DFT results

When Cp adsorbed on Si-terminated MnP-type RhSi(011) (axes b < a < c) precovered with 12.6 Si per nm² (1.58 nm² surface supercell) is calculated with rev-vdW-DF2 (remark: the search may have missed a lower arrangement of the layer), the smallest bond length between C of the adsorbate and Si of the surface is 1.92 Å and the length of the longest C-C bond within the adsorbed species is 1.55 Å.

We ran rev-vdW-DF2 on CH$_3$CH(CH$_2$)N on the mixed cobalt/silicon-terminated CoSi$_2$ (110) surface and found that its smallest bond length between C of the adsorbate and Si of the surface is 1.98 Å, its smallest bond length between C of the adsorbate and Co of the surface is 2.26 Å, its smallest bond length between H of the adsorbate and Co of the surface is 1.77 Å, its smallest bond length between N of the adsorbate and Si of the surface is 1.77 Å, its C–H bond length in the adsorbate is 1.17 Å and its length of the longest C-C bond within the adsorbed species is 1.55 Å.

We ran rev-vdW-DF2 on a CH$_3$CHCH$_2$ surface species on C54-TiSi$_2$(131) with Si and Ti in the outermost layer (axis lengths a < b < c) and found that its smallest bond length between C of the adsorbate and Si of the surface is 1.94 Å, its smallest bond length between C of the adsorbate and Ti of the surface is 2.61 Å, its smallest bond length between H of the adsorbate and Ti of the surface is 2.05 Å, its d$_{max}$(C-H) within the adsorbate is 1.14 Å and its intramolecular C–C bond length of the adsorbed species is 1.53 Å.

We ran rev-vdW-DF2 on CH3 adsorbed on Si-terminated NbSi2(10-12) precovered with 7.8 CH3 per nm² (1.53 nm² cell) (remark: the surface itself rearranges; the layer rearranges into a higher form than its reference, and a lower one may exist; may include a further rebuilding of the surface) and found that its smallest bond length between C of the adsorbate and Si of the surface is 1.91 Å, its smallest bond length between C of the adsorbate and Nb of the surface is 2.74 Å, its smallest bond length between H of the adsorbate and Nb of the surface is 2.10 Å and its d$_{max}$(C-H) within the adsorbate is 1.14 Å.

We ran rev-vdW-DF2 on CHC on Ru/Si-terminated CsCl-type RuSi(110) precovered with 14.4 Si atoms per square nanometre (0.97 nm² surface supercell) (remark: an adsorbed state may be short-lived) and found that its smallest bond length between C of the adsorbate and Si of the surface is 1.84 Å, its intramolecular C–C bond length of the adsorbed species is 1.51 Å and its C–H bond length in the adsorbate is 1.10 Å.